Relaxed structures from a DFT study of Hf on In's site next to Mg on In's site in In2O3 (Ia-3)

They can include metastable forms and reference structures, such as a clean host or a free molecule. Learned potentials proposed many of the starting structures, and made any amorphous part.

A periodic cell (HfIn62MgO96, charge +1, net moment 1 μB), relaxed in HSE06:
160
Lattice="-10.1395 0 10.1395 -10.1395 0 -10.1395 0 -10.1395 -10.1395" pbc="T T T"
In -10.502 -10.118 -17.726
O -8.948 -9.023 -16.78
O -11.736 -8.94 -16.365
In -10.192 -7.629 -15.572
In -7.615 -9.794 -15.213
O -13.642 -8.937 -14.07
O -9.038 -8.575 -14.022
O -11.235 -6.624 -13.995
O -6.267 -9.021 -13.649
In -12.658 -7.602 -12.669
In -7.611 -7.604 -12.685
In -10.462 -5.058 -12.651
O -11.327 -9.024 -11.701
O -8.941 -6.189 -11.699
O -8.562 -8.946 -11.253
O -14.089 -8.562 -11.334
O -3.931 -8.602 -11.317
O -6.176 -6.639 -11.345
O -11.706 -6.257 -11.253
O -11.258 -3.496 -11.323
In -10.135 -7.611 -10.479
In -12.671 -9.798 -10.135
Hf -2.535 -9.764 -10.109
In -7.607 -5.411 -10.149
In -12.677 -4.727 -10.132
In -15.214 -7.608 -9.79
In -5.051 -7.574 -9.795
In -10.136 -2.538 -9.791
O -11.772 -1.164 -9.075
O -16.787 -8.943 -9.026
O -6.596 -8.936 -9.019
O -1.149 -8.598 -8.984
O -13.648 -6.265 -9.02
O -3.494 -6.284 -9.014
O -8.575 -3.876 -9.025
O -11.253 -8.575 -8.94
O -9.024 -6.638 -8.943
O -14.094 -3.504 -8.948
O -3.802 -9.082 -8.653
O -14.018 -9.036 -8.566
O -16.413 -6.185 -8.569
O -6.274 -6.174 -8.588
O -11.333 -3.937 -8.571
O -8.988 -1.114 -8.572
Mg -2.485 -7.632 -7.662
In -4.732 -5.049 -7.68
In -5.381 -10.135 -7.625
In -17.756 -7.599 -7.596
In -12.674 -7.608 -7.604
In -7.596 -7.596 -7.613
In -14.874 -5.071 -7.6
In -9.794 -5.07 -7.605
In -12.681 -2.546 -7.595
In -7.615 -2.532 -7.602
O -8.913 -9.024 -6.63
O -11.33 -6.186 -6.637
O -1.304 -6.21 -6.638
O -6.256 -3.958 -6.647
O -16.412 -3.945 -6.635
O -14.015 -1.117 -6.643
O -4.07 -6.825 -6.399
O -16.33 -8.574 -6.268
O -6.103 -8.522 -6.287
O -14.092 -6.64 -6.265
O -9.022 -3.508 -6.264
O -11.258 -1.575 -6.286
O -11.692 -8.953 -6.185
O -18.767 -6.263 -6.179
O -8.564 -6.269 -6.184
O -3.518 -3.977 -6.196
O -13.653 -3.879 -6.184
O -6.637 -1.196 -6.184
In -10.133 -7.603 -5.416
In -5.074 -2.553 -5.415
In -15.213 -2.527 -5.412
In -7.606 -9.798 -5.065
In -12.675 -5.413 -5.074
In -17.758 -4.727 -5.074
In -7.603 -4.728 -5.074
In -12.67 -0.322 -5.085
In -2.446 -5.373 -5.039
In -15.218 -7.6 -4.734
In -10.142 -2.534 -4.732
In -5.089 -7.633 -4.643
O -13.644 -8.952 -3.954
O -16.783 -6.261 -3.966
O -11.704 -3.879 -3.959
O -8.57 -1.199 -3.955
O -9.033 -8.574 -3.865
O -11.253 -6.645 -3.876
O -6.637 -6.269 -3.938
O -1.541 -3.844 -3.937
O -16.327 -3.498 -3.879
O -6.185 -3.51 -3.879
O -14.089 -1.554 -3.882
O -3.948 -1.578 -3.864
O -3.859 -6.163 -3.593
O -6.283 -9.04 -3.494
O -14.02 -6.19 -3.508
O -8.942 -3.96 -3.508
O -19.079 -3.947 -3.495
O -11.333 -1.114 -3.515
In -12.68 -7.599 -2.556
In -4.735 -0.002 -2.557
In -7.623 -7.598 -2.518
In -15.555 -5.065 -2.541
In -10.482 -5.068 -2.538
In -5.411 -5.062 -2.539
In -17.737 -2.531 -2.531
In -12.672 -2.537 -2.54
In -7.607 -2.537 -2.536
In -2.524 -2.521 -2.522
In -14.857 -0.009 -2.523
In -9.793 -0.002 -2.538
O -14.015 -3.956 -1.567
O -3.873 -3.944 -1.575
O -16.407 -1.105 -1.559
O -6.235 -1.123 -1.566
O -11.402 -9.084 -1.508
O -8.948 -6.178 -1.55
O -6.178 -6.633 -1.199
O -11.257 -3.518 -1.192
O -19.167 -1.562 -1.191
O -9.012 -1.565 -1.193
O -8.612 -8.939 -1.108
O -11.704 -6.292 -1.129
O -16.774 -3.872 -1.115
O -6.635 -3.876 -1.116
O -13.639 -1.194 -1.114
O -3.454 -1.154 -1.067
In -10.14 -7.586 -0.32
In -15.212 -2.528 -0.349
In -5.075 -2.543 -0.34
In -7.608 -5.403 0.013
In -12.68 -4.754 -0.002
In -17.758 -0.34 0.008
In -7.594 -0.338 0.002
In -10.137 -2.54 0.34
O -8.586 -3.876 1.126
O -11.698 -1.198 1.118
O -9.042 -6.629 1.214
O -14.089 -3.484 1.186
O -16.342 -1.566 1.194
O -6.183 -1.563 1.191
O -11.343 -3.961 1.565
O -8.939 -1.107 1.565
In -12.666 -2.546 2.53
In -7.61 -2.531 2.535
In -15.559 -0.008 2.537
In -10.475 -0.002 2.535
In -9.841 -5.081 2.554
O -14.018 -1.158 3.512
O -9.034 -3.502 3.878
O -11.26 -1.575 3.879
O -6.629 -1.162 3.944
In -12.671 -0.349 5.066
In -10.122 -2.518 5.418
O -8.569 -1.189 6.191
O -11.332 -1.099 6.642
In -9.8 0 7.614

A periodic cell (HfIn62MgO96), relaxed in HSE06:
160
Lattice="-10.1395 0 10.1395 -10.1395 0 -10.1395 0 -10.1395 -10.1395" pbc="T T T"
In -10.503 -10.106 -17.726
O -8.938 -9.023 -16.782
O -11.727 -8.939 -16.359
In -10.175 -7.61 -15.582
In -7.612 -9.791 -15.212
O -13.647 -8.944 -14.083
O -9.03 -8.571 -14.024
O -11.254 -6.644 -14.01
O -6.263 -9.021 -13.641
In -14.869 -10.138 -12.678
In -9.796 -10.136 -12.68
In -4.728 -10.137 -12.684
In -12.678 -7.601 -12.674
In -7.611 -7.601 -12.678
In -10.488 -5.076 -12.684
O -11.333 -9.024 -11.704
O -8.945 -6.184 -11.703
O -8.569 -8.946 -11.254
O -14.095 -8.574 -11.329
O -3.93 -8.592 -11.307
O -6.176 -6.641 -11.333
O -11.706 -6.259 -11.25
O -11.257 -3.498 -11.332
In -10.141 -7.605 -10.484
In -12.677 -9.797 -10.141
Hf -2.54 -9.752 -10.091
In -7.601 -5.416 -10.138
In -12.674 -4.722 -10.139
In -15.212 -7.606 -9.796
In -5.049 -7.57 -9.773
In -10.139 -2.538 -9.794
O -11.773 -1.163 -9.072
O -16.785 -8.945 -9.026
O -6.604 -8.938 -9.028
O -1.151 -8.595 -8.98
O -13.643 -6.259 -9.023
O -3.484 -6.3 -9.007
O -8.575 -3.876 -9.024
O -11.258 -8.572 -8.944
O -9.025 -6.638 -8.944
O -14.091 -3.5 -8.943
O -3.815 -9.089 -8.638
O -14.021 -9.025 -8.571
O -16.4 -6.185 -8.574
O -6.27 -6.179 -8.566
O -11.332 -3.934 -8.572
O -8.989 -1.115 -8.572
In -5.399 -10.135 -7.611
In -17.742 -7.597 -7.596
In -12.677 -7.605 -7.607
In -7.6 -7.606 -7.605
Mg -2.52 -7.579 -7.58
In -14.868 -5.07 -7.602
In -9.793 -5.07 -7.605
In -4.693 -5.111 -7.587
In -12.68 -2.54 -7.594
In -7.607 -2.538 -7.602
O -1.198 -6.205 -6.658
O -8.945 -9.025 -6.636
O -11.335 -6.181 -6.639
O -16.403 -3.953 -6.636
O -6.256 -3.962 -6.638
O -14.018 -1.116 -6.64
O -16.321 -8.574 -6.262
O -6.182 -8.583 -6.273
O -3.934 -6.665 -6.274
O -14.093 -6.637 -6.262
O -9.024 -3.505 -6.264
O -11.257 -1.572 -6.285
O -11.708 -8.943 -6.184
O -18.706 -6.266 -6.181
O -8.574 -6.266 -6.185
O -13.647 -3.878 -6.182
O -3.496 -3.873 -6.179
O -6.639 -1.195 -6.185
In -10.138 -7.605 -5.419
In -15.213 -2.529 -5.411
In -5.066 -2.545 -5.417
In -7.602 -9.798 -5.07
In -12.674 -5.413 -5.072
In -2.523 -5.447 -5.107
In -17.748 -4.727 -5.071
In -7.597 -4.726 -5.074
In -12.67 -0.316 -5.084
In -15.215 -7.6 -4.726
In -5.053 -7.595 -4.747
In -10.142 -2.532 -4.731
O -16.774 -6.261 -3.951
O -6.636 -6.264 -3.957
O -11.705 -3.879 -3.957
O -1.569 -3.882 -3.96
O -8.57 -1.195 -3.954
O -13.64 -8.944 -3.943
O -9.04 -8.578 -3.868
O -11.254 -6.642 -3.876
O -16.326 -3.502 -3.875
O -6.181 -3.5 -3.873
O -14.089 -1.561 -3.881
O -3.953 -1.563 -3.859
O -6.269 -9.019 -3.51
O -14.016 -6.186 -3.503
O -3.872 -6.177 -3.496
O -19.085 -3.954 -3.499
O -8.944 -3.955 -3.507
O -11.332 -1.116 -3.513
In -12.677 -7.594 -2.546
In -7.607 -7.602 -2.54
In -15.556 -5.067 -2.531
In -10.481 -5.067 -2.534
In -5.41 -5.071 -2.538
In -17.744 -2.533 -2.535
In -12.677 -2.537 -2.536
In -7.603 -2.536 -2.537
In -2.53 -2.54 -2.54
O -8.947 -6.185 -1.563
O -14.014 -3.961 -1.562
O -3.879 -3.929 -1.561
O -16.409 -1.11 -1.562
O -6.237 -1.118 -1.562
O -11.402 -9.083 -1.506
O -6.19 -6.636 -1.194
O -11.26 -3.517 -1.193
O -19.169 -1.564 -1.192
O -9.015 -1.566 -1.195
O -8.607 -8.943 -1.116
O -11.701 -6.286 -1.124
O -16.779 -3.874 -1.113
O -6.634 -3.876 -1.115
O -13.647 -1.197 -1.116
O -3.45 -1.146 -1.066
In -10.136 -7.591 -0.32
In -15.21 -2.539 -0.337
In -5.071 -2.536 -0.339
In -7.606 -5.41 0.004
In -12.686 -4.756 0.018
In -17.758 -0.341 0.004
In -7.598 -0.339 0.002
In -10.142 -2.54 0.341
O -8.579 -3.878 1.12
O -11.707 -1.193 1.115
O -9.02 -6.635 1.2
O -14.101 -3.51 1.2
O -16.343 -1.563 1.194
O -6.185 -1.565 1.193
O -11.337 -3.949 1.56
O -8.944 -1.111 1.562
In -9.819 -5.08 2.548
In -12.678 -2.54 2.532
In -7.61 -2.536 2.536
In -15.559 -0.001 2.536
In -10.485 -0.002 2.533
O -14.019 -1.114 3.511
O -9.027 -3.503 3.877
O -11.258 -1.564 3.877
O -6.637 -1.194 3.951
In -12.674 -0.344 5.067
In -10.143 -2.541 5.413
O -8.578 -1.194 6.187
O -11.337 -1.109 6.64
In -9.802 -0.003 7.608

A periodic cell (HfIn62MgO96, charge +1, net moment 1 μB), relaxed in DD-r2SCAN (23.2% exact exchange):
160
Lattice="-10.079 0 10.079 -10.079 0 -10.079 0 -10.079 -10.079" pbc="T T T"
In -10.439 -10.057 -17.619
O -8.892 -8.972 -16.68
O -11.667 -8.883 -16.265
In -10.13 -7.582 -15.48
In -7.57 -9.736 -15.122
O -13.563 -8.881 -13.993
O -8.988 -8.523 -13.937
O -11.163 -6.581 -13.91
O -6.234 -8.97 -13.567
In -12.584 -7.554 -12.598
In -7.567 -7.558 -12.608
In -10.398 -5.025 -12.574
O -11.263 -8.971 -11.635
O -8.886 -6.148 -11.629
O -3.912 -8.55 -11.251
O -14.008 -8.508 -11.271
O -6.137 -6.601 -11.277
O -11.189 -3.473 -11.257
O -8.512 -8.89 -11.183
O -11.638 -6.221 -11.186
In -10.076 -7.565 -10.417
In -12.595 -9.738 -10.077
In -7.562 -5.379 -10.086
In -12.602 -4.699 -10.072
Hf -2.522 -9.706 -10.048
In -15.123 -7.562 -9.734
In -5.022 -7.53 -9.734
In -10.076 -2.522 -9.732
O -16.687 -8.887 -8.975
O -6.56 -8.881 -8.968
O -13.567 -6.23 -8.97
O -3.473 -6.245 -8.961
O -8.523 -3.851 -8.973
O -11.699 -1.161 -9.02
O -11.185 -8.522 -8.887
O -1.138 -8.546 -8.927
O -8.973 -6.599 -8.888
O -14.013 -3.483 -8.894
O -3.782 -9.022 -8.592
O -13.933 -8.985 -8.517
O -16.317 -6.146 -8.519
O -6.238 -6.138 -8.531
O -11.268 -3.917 -8.519
O -8.932 -1.104 -8.52
In -5.354 -10.074 -7.574
In -17.649 -7.553 -7.551
In -12.6 -7.562 -7.56
In -7.554 -7.555 -7.565
Mg -2.461 -7.582 -7.621
In -14.786 -5.041 -7.555
In -9.737 -5.04 -7.56
In -4.706 -5.009 -7.641
In -7.57 -2.515 -7.556
In -12.606 -2.531 -7.549
O -8.867 -8.974 -6.592
O -1.296 -6.168 -6.601
O -11.266 -6.146 -6.599
O -16.317 -3.927 -6.596
O -6.222 -3.936 -6.609
O -13.93 -1.107 -6.604
O -4.051 -6.785 -6.368
O -11.188 -1.564 -6.25
O -16.229 -8.523 -6.233
O -6.081 -8.481 -6.243
O -14.012 -6.6 -6.23
O -3.498 -3.952 -6.159
O -8.972 -3.486 -6.229
O -11.628 -8.896 -6.146
O -18.652 -6.229 -6.139
O -8.515 -6.234 -6.145
O -13.573 -3.854 -6.144
O -6.597 -1.191 -6.143
In -10.076 -7.559 -5.384
In -15.124 -2.513 -5.379
In -5.044 -2.538 -5.382
In -12.597 -0.319 -5.056
In -7.56 -9.739 -5.039
In -12.6 -5.38 -5.044
In -2.422 -5.332 -5.01
In -17.652 -4.7 -5.043
In -7.559 -4.701 -5.044
In -15.128 -7.555 -4.706
In -10.082 -2.518 -4.704
In -5.067 -7.593 -4.616
O -13.565 -8.896 -3.931
O -11.185 -6.605 -3.851
O -16.683 -6.226 -3.943
O -6.6 -6.234 -3.919
O -11.635 -3.853 -3.939
O -1.53 -3.814 -3.915
O -16.227 -3.478 -3.852
O -6.146 -3.489 -3.855
O -14.01 -1.545 -3.857
O -8.52 -1.194 -3.935
O -8.983 -8.521 -3.841
O -3.929 -1.569 -3.839
O -3.835 -6.123 -3.586
O -6.25 -8.991 -3.466
O -13.935 -6.15 -3.486
O -18.962 -3.925 -3.474
O -8.888 -3.939 -3.487
O -11.269 -1.103 -3.495
In -9.741 -10.077 -2.512
In -12.605 -7.553 -2.541
In -7.578 -7.553 -2.502
In -15.463 -5.035 -2.525
In -10.419 -5.038 -2.524
In -5.377 -5.033 -2.528
In -17.632 -2.515 -2.516
In -12.598 -2.521 -2.526
In -7.562 -2.522 -2.522
In -2.509 -2.504 -2.506
In -14.77 -0.009 -2.508
In -9.736 -0.002 -2.523
In -4.71 -0.002 -2.542
O -13.929 -3.934 -1.559
O -3.847 -3.925 -1.568
O -6.203 -1.114 -1.557
O -11.334 -9.029 -1.501
O -8.892 -6.137 -1.542
O -16.313 -1.096 -1.549
O -6.137 -6.593 -1.196
O -11.187 -3.495 -1.189
O -19.056 -1.553 -1.186
O -8.963 -1.556 -1.189
O -8.56 -8.883 -1.098
O -11.636 -6.255 -1.12
O -6.596 -3.851 -1.108
O -16.674 -3.848 -1.104
O -13.558 -1.187 -1.106
O -3.438 -1.151 -1.059
In -10.079 -7.54 -0.319
In -15.122 -2.511 -0.348
In -5.046 -2.528 -0.338
In -7.562 -5.37 0.012
In -12.603 -4.723 -0.003
In -17.653 -0.337 0.008
In -7.549 -0.335 0.002
In -10.077 -2.524 0.337
O -8.534 -3.852 1.116
O -11.63 -1.191 1.107
O -8.99 -6.591 1.208
O -14.005 -3.458 1.178
O -16.242 -1.558 1.19
O -6.143 -1.554 1.186
O -11.277 -3.938 1.554
O -8.885 -1.098 1.556
In -9.783 -5.051 2.538
In -12.59 -2.529 2.515
In -7.565 -2.518 2.519
In -15.465 -0.008 2.521
In -10.415 -0.001 2.518
O -13.933 -1.148 3.49
O -8.985 -3.482 3.852
O -11.191 -1.565 3.854
O -6.593 -1.164 3.924
In -12.598 -0.346 5.035
In -10.059 -2.499 5.384
O -8.517 -1.182 6.152
O -11.268 -1.086 6.602

A periodic cell (HfIn62MgO96), relaxed in DD-r2SCAN (23.2% exact exchange):
160
Lattice="-10.079 0 10.079 -10.079 0 -10.079 0 -10.079 -10.079" pbc="T T T"
In -10.438 -10.047 -17.619
O -8.881 -8.972 -16.682
O -11.657 -8.885 -16.258
In -10.114 -7.565 -15.488
In -7.566 -9.734 -15.121
O -13.565 -8.89 -14
O -8.979 -8.519 -13.938
O -11.183 -6.605 -13.924
O -6.228 -8.97 -13.559
In -9.738 -10.076 -12.604
In -4.702 -10.077 -12.608
In -12.601 -7.556 -12.597
In -7.566 -7.555 -12.602
In -10.424 -5.046 -12.607
O -11.267 -8.973 -11.633
O -8.889 -6.144 -11.633
O -14.013 -8.523 -11.262
O -6.135 -6.603 -11.267
O -11.187 -3.478 -11.266
O -8.517 -8.89 -11.184
O -3.909 -8.542 -11.241
O -11.636 -6.224 -11.18
In -10.08 -7.56 -10.42
In -12.601 -9.739 -10.079
In -7.555 -5.383 -10.077
In -12.598 -4.695 -10.077
Hf -2.524 -9.696 -10.03
In -15.121 -7.561 -9.737
In -5.019 -7.526 -9.713
In -10.078 -2.523 -9.736
O -16.684 -8.889 -8.974
O -6.566 -8.883 -8.976
O -3.461 -6.264 -8.956
O -13.561 -6.224 -8.971
O -8.522 -3.851 -8.973
O -11.699 -1.161 -9.017
O -11.187 -8.521 -8.888
O -1.14 -8.544 -8.923
O -8.974 -6.599 -8.888
O -14.009 -3.479 -8.887
O -3.793 -9.034 -8.581
O -13.934 -8.974 -8.519
O -16.304 -6.146 -8.522
O -6.234 -6.139 -8.514
O -11.266 -3.915 -8.52
O -8.931 -1.106 -8.52
In -5.367 -10.074 -7.563
In -17.635 -7.552 -7.55
In -12.6 -7.56 -7.56
In -7.554 -7.56 -7.559
In -14.78 -5.04 -7.556
In -9.735 -5.039 -7.559
In -7.56 -2.523 -7.556
Mg -2.506 -7.535 -7.534
In -4.665 -5.081 -7.541
In -12.604 -2.526 -7.547
O -8.889 -8.974 -6.596
O -1.193 -6.166 -6.619
O -11.269 -6.141 -6.6
O -16.307 -3.932 -6.596
O -6.219 -3.941 -6.599
O -13.932 -1.108 -6.599
O -16.22 -8.523 -6.226
O -6.143 -8.531 -6.236
O -14.011 -6.598 -6.226
O -3.913 -6.627 -6.238
O -8.972 -3.484 -6.228
O -11.186 -1.563 -6.248
O -11.639 -8.887 -6.143
O -18.595 -6.231 -6.14
O -8.522 -6.231 -6.144
O -13.565 -3.853 -6.141
O -3.474 -3.848 -6.139
O -6.599 -1.191 -6.144
In -10.077 -7.56 -5.385
In -15.122 -2.515 -5.377
In -5.035 -2.53 -5.384
In -2.507 -5.415 -5.076
In -12.594 -0.315 -5.052
In -7.557 -9.74 -5.039
In -12.597 -5.38 -5.041
In -17.642 -4.699 -5.04
In -7.551 -4.699 -5.043
In -15.123 -7.555 -4.699
In -5.023 -7.551 -4.718
In -10.08 -2.518 -4.702
O -13.559 -8.889 -3.922
O -11.184 -6.603 -3.85
O -16.673 -6.226 -3.93
O -6.596 -6.23 -3.936
O -11.634 -3.853 -3.936
O -1.56 -3.858 -3.939
O -14.008 -1.553 -3.854
O -8.518 -1.19 -3.933
O -8.988 -8.526 -3.842
O -16.226 -3.481 -3.848
O -6.141 -3.479 -3.847
O -3.933 -1.555 -3.834
O -6.233 -8.969 -3.487
O -13.93 -6.146 -3.481
O -3.845 -6.138 -3.474
O -18.969 -3.933 -3.477
O -8.887 -3.934 -3.485
O -11.267 -1.107 -3.491
In -7.56 -7.557 -2.523
In -12.601 -7.549 -2.531
In -15.461 -5.037 -2.516
In -10.417 -5.036 -2.519
In -5.377 -5.041 -2.522
In -17.638 -2.518 -2.519
In -12.6 -2.522 -2.519
In -7.557 -2.521 -2.521
In -2.516 -2.526 -2.525
In -14.78 0.001 -2.522
O -8.89 -6.145 -1.554
O -13.927 -3.941 -1.552
O -3.854 -3.909 -1.551
O -16.314 -1.101 -1.552
O -6.203 -1.109 -1.552
O -11.331 -9.028 -1.5
O -6.149 -6.597 -1.188
O -11.189 -3.495 -1.188
O -19.058 -1.555 -1.186
O -8.964 -1.556 -1.189
O -8.554 -8.887 -1.106
O -11.631 -6.25 -1.115
O -6.595 -3.85 -1.105
O -16.678 -3.849 -1.103
O -13.565 -1.192 -1.105
O -3.432 -1.145 -1.058
In -10.074 -7.545 -0.317
In -15.119 -2.524 -0.333
In -5.041 -2.521 -0.335
In -7.559 -5.377 0.005
In -12.608 -4.728 0.019
In -17.652 -0.338 0.005
In -7.553 -0.336 0.003
In -10.081 -2.524 0.339
O -8.526 -3.853 1.111
O -11.637 -1.188 1.107
O -8.967 -6.596 1.196
O -14.019 -3.49 1.196
O -16.241 -1.555 1.19
O -6.145 -1.555 1.189
O -11.27 -3.927 1.551
O -8.888 -1.101 1.554
In -9.76 -5.05 2.533
In -12.602 -2.525 2.518
In -7.564 -2.521 2.521
In -15.464 -0.002 2.521
In -10.421 -0.002 2.519
O -13.932 -1.105 3.49
O -8.975 -3.482 3.852
O -11.187 -1.555 3.853
O -6.597 -1.189 3.931
In -12.599 -0.342 5.037
In -10.083 -2.526 5.38
O -8.526 -1.189 6.148
O -11.272 -1.101 6.602
In -9.744 -0.003 7.562

A periodic cell (HfIn62MgO96), relaxed in r2SCAN:
160
Lattice="-10.1569 0 10.1569 -10.1569 0 -10.1569 0 -10.1569 -10.1569" pbc="T T T"
In -10.521 -10.123 -17.757
O -8.952 -9.04 -16.812
O -11.754 -8.952 -16.391
In -10.193 -7.625 -15.609
In -7.624 -9.808 -15.237
O -13.669 -8.959 -14.107
O -9.047 -8.584 -14.048
O -11.271 -6.658 -14.034
O -6.275 -9.038 -13.662
In -14.894 -10.156 -12.699
In -9.812 -10.154 -12.701
In -4.735 -10.154 -12.704
In -12.699 -7.614 -12.695
In -7.624 -7.613 -12.7
In -10.506 -5.084 -12.705
O -11.352 -9.041 -11.725
O -8.96 -6.193 -11.725
O -6.184 -6.654 -11.353
O -11.275 -3.503 -11.352
O -8.581 -8.96 -11.271
O -14.12 -8.587 -11.349
O -3.936 -8.608 -11.324
O -11.727 -6.271 -11.269
In -10.158 -7.618 -10.501
In -12.698 -9.814 -10.158
In -7.613 -5.425 -10.155
In -12.695 -4.73 -10.155
Hf -2.543 -9.77 -10.105
In -15.238 -7.619 -9.812
In -5.055 -7.583 -9.79
In -10.157 -2.542 -9.81
O -11.795 -1.165 -9.089
O -16.815 -8.959 -9.042
O -6.614 -8.953 -9.045
O -11.275 -8.586 -8.958
O -1.157 -8.607 -8.992
O -9.04 -6.652 -8.958
O -13.665 -6.271 -9.039
O -3.482 -6.316 -9.019
O -8.587 -3.882 -9.041
O -14.115 -3.504 -8.957
O -3.815 -9.104 -8.649
O -14.043 -9.042 -8.583
O -16.428 -6.195 -8.586
O -6.279 -6.189 -8.58
O -11.351 -3.942 -8.585
O -9.004 -1.116 -8.585
In -5.406 -10.151 -7.624
In -17.772 -7.61 -7.608
In -12.698 -7.618 -7.619
In -7.611 -7.619 -7.618
Mg -2.524 -7.597 -7.597
In -14.893 -5.078 -7.614
In -9.809 -5.079 -7.618
In -4.7 -5.122 -7.598
In -12.701 -2.544 -7.606
In -7.619 -2.543 -7.614
O -11.354 -6.19 -6.651
O -1.204 -6.22 -6.677
O -6.266 -3.971 -6.651
O -14.04 -1.117 -6.652
O -8.958 -9.041 -6.648
O -16.432 -3.961 -6.648
O -16.347 -8.588 -6.273
O -6.191 -8.596 -6.284
O -14.118 -6.65 -6.272
O -3.936 -6.686 -6.29
O -9.04 -3.51 -6.275
O -11.274 -1.575 -6.296
O -11.729 -8.958 -6.192
O -18.739 -6.278 -6.188
O -8.586 -6.278 -6.194
O -13.669 -3.884 -6.19
O -3.499 -3.88 -6.187
O -6.652 -1.199 -6.193
In -10.155 -7.618 -5.427
In -15.238 -2.534 -5.42
In -5.074 -2.55 -5.426
In -7.615 -9.815 -5.078
In -2.525 -5.458 -5.117
In -12.695 -5.423 -5.079
In -17.779 -4.735 -5.079
In -7.61 -4.735 -5.082
In -12.691 -0.316 -5.092
In -5.061 -7.608 -4.755
In -15.24 -7.613 -4.733
In -10.158 -2.537 -4.738
O -16.803 -6.272 -3.959
O -6.648 -6.277 -3.965
O -11.725 -3.885 -3.965
O -1.574 -3.889 -3.968
O -8.583 -1.198 -3.961
O -13.662 -8.959 -3.95
O -9.057 -8.591 -3.873
O -11.272 -6.656 -3.88
O -16.353 -3.506 -3.88
O -6.19 -3.505 -3.878
O -14.113 -1.565 -3.887
O -3.962 -1.568 -3.864
O -6.279 -9.035 -3.514
O -14.039 -6.196 -3.506
O -3.876 -6.186 -3.502
O -19.117 -3.962 -3.503
O -8.958 -3.963 -3.511
O -11.352 -1.117 -3.517
In -12.698 -7.609 -2.548
In -7.62 -7.616 -2.543
In -15.582 -5.075 -2.535
In -10.499 -5.076 -2.538
In -5.419 -5.08 -2.542
In -17.775 -2.537 -2.538
In -12.698 -2.541 -2.539
In -7.615 -2.541 -2.54
In -2.535 -2.544 -2.543
O -8.962 -6.195 -1.566
O -14.037 -3.969 -1.565
O -3.885 -3.937 -1.564
O -16.438 -1.11 -1.565
O -6.248 -1.119 -1.565
O -11.423 -9.102 -1.504
O -6.199 -6.649 -1.196
O -11.279 -3.522 -1.195
O -19.204 -1.568 -1.194
O -9.031 -1.57 -1.197
O -8.621 -8.957 -1.115
O -11.722 -6.297 -1.124
O -16.808 -3.879 -1.114
O -6.646 -3.882 -1.115
O -13.669 -1.2 -1.115
O -3.452 -1.148 -1.063
In -10.154 -7.605 -0.318
In -15.236 -2.543 -0.336
In -5.078 -2.539 -0.338
In -7.618 -5.419 0.006
In -12.708 -4.765 0.019
In -17.789 -0.341 0.005
In -7.61 -0.339 0.003
In -10.159 -2.544 0.342
O -8.592 -3.885 1.123
O -11.728 -1.196 1.117
O -9.036 -6.649 1.205
O -14.127 -3.517 1.205
O -16.369 -1.568 1.197
O -6.193 -1.569 1.197
O -11.357 -3.957 1.565
O -8.958 -1.111 1.567
In -12.7 -2.545 2.538
In -7.622 -2.54 2.541
In -15.585 -0.002 2.541
In -10.502 -0.002 2.539
In -9.836 -5.089 2.553
O -14.042 -1.116 3.516
O -9.044 -3.507 3.883
O -11.276 -1.568 3.884
O -6.648 -1.197 3.959
In -12.696 -0.345 5.076
In -10.161 -2.545 5.423
O -8.592 -1.196 6.197
O -11.358 -1.11 6.654
In -9.821 -0.002 7.623
